crystal & case & functional & remark & result \\
\hline
a-SiO2 (4.1 OH/nm²) & reaction C8H11O2Si* + H* → C6H6 + C2H6O2Si* at a full inhibitor layer of trimethoxy(phenyl)silane (bound by SiPh(OMe)3 + H* → SiC8H11O2* + CH4O; 2.1 per nm²), 1.45 nm² cell & transition-state theory on r2SCAN+rVV10 & this method missed its lab check on layers' densities and losses; one patch of a glass that a learned potential made; the slab has a lower form & log10 of the net turnover frequency in s⁻¹ at 150 °C, neglecting competing reactions -8.0; log10 of the net turnover frequency in s⁻¹ at 250 °C, neglecting competing reactions -4.1; log10 of the net turnover frequency in s⁻¹ at 350 °C, neglecting competing reactions -1.4; log10 of the net turnover frequency in s⁻¹ at 450 °C, neglecting competing reactions 0.5 \\
bare W(110) slab & reaction HfCl4 → HfCl3* + Cl* at a full inhibitor layer of 1,3-dimethylimidazol-2-ylidene (bound by IMe → C5H7N2* + ½ H2; 3.4 per nm²), 1.48 nm² cell, gas at 10 Pa & transition-state theory on rev-vdW-DF2//r2SCAN+rVV10 & not checked against measurements; from a constrained structure, not a true saddle; the inhibitors move aside, over an unknown barrier; the product can fall back, so it assumes a further step that takes 1 s; the top may be a constrained point on the way into the layer; with estimated vibrations & log10 of the net turnover frequency in s⁻¹ at 150 °C, neglecting competing reactions -12.1; log10 of the net turnover frequency in s⁻¹ at 250 °C, neglecting competing reactions -12.5; log10 of the net turnover frequency in s⁻¹ at 350 °C, neglecting competing reactions -12.7 \\
bare Ru(0001) slab & reaction Ru(dmbd)(CO)3 → Ru(dmbd)(CO)2* + CO* (Ru(dmbd)(CO)3 = tricarbonyl(2,3-dimethylbutadiene)ruthenium) at a full inhibitor layer of butanethiol (bound by BuSH → C4H9S* + ½ H2; 5.7 per nm²), 1.57 nm² cell, gas at 10 Pa & transition-state theory on r2SCAN+rVV10 & not checked against measurements; from a constrained structure, not a true saddle; other bonds change too; the final products' energy is unknown; the inhibitors move aside, over an unknown barrier; the top may be a constrained point on the way into the layer; with estimated vibrations & log10 of the net turnover frequency in s⁻¹ at 150 °C, neglecting competing reactions -41.1; log10 of the net turnover frequency in s⁻¹ at 250 °C, neglecting competing reactions -33.8; log10 of the net turnover frequency in s⁻¹ at 350 °C, neglecting competing reactions -28.8 \\
a-HfO2 (6.7 OH/nm²) & reaction O-H* + Hf(MeCp)2Me(OMe) → O-Hf(MeCp)2Me* + MeOH (Hf(MeCp)2Me(OMe) = methoxo(methyl)bis(methylcyclopentadienyl)hafnium) at a full inhibitor layer of (dimethylamino)trimethylsilane (bound by SiMe3(NMe2) + H* → SiC3H9* + C2H7N; 2.5 per nm²), less one molecule per cell,, 1.19 nm² cell, gas at 10 Pa & transition-state theory on HSE06-D3(BJ)//r2SCAN+rVV10 & not checked against measurements; one patch of a glass that a learned potential made; with estimated vibrations & log10 of the net turnover frequency in s⁻¹ at 150 °C, neglecting competing reactions -9.5; log10 of the net turnover frequency in s⁻¹ at 250 °C, neglecting competing reactions -8.2; log10 of the net turnover frequency in s⁻¹ at 350 °C, neglecting competing reactions -7.8 \\
a-Si3N4 with 4.3 NH2/nm² and 4.3 NH/nm² & reaction N-H* + HfCpCl3 → N-HfCl3* + CpH (HfCpCl3 = trichloro(cyclopentadienyl)hafnium), 1.16 nm² cell, gas at 10 Pa & transition-state theory on ωB97M-V//r2SCAN+rVV10 & r2SCAN+rVV10 missed its lab check on sticking probabilities; its edge-sharing tetrahedra may be unusually reactive; one patch of a glass that a learned potential made; the slab has a lower form; with estimated vibrations & log10 of the net turnover frequency in s⁻¹ at 150 °C, neglecting competing reactions -11.2; log10 of the net turnover frequency in s⁻¹ at 250 °C, neglecting competing reactions -7.9; log10 of the net turnover frequency in s⁻¹ at 350 °C, neglecting competing reactions -7.2; log10 of the net turnover frequency in s⁻¹ at 450 °C, neglecting competing reactions -6.7 \\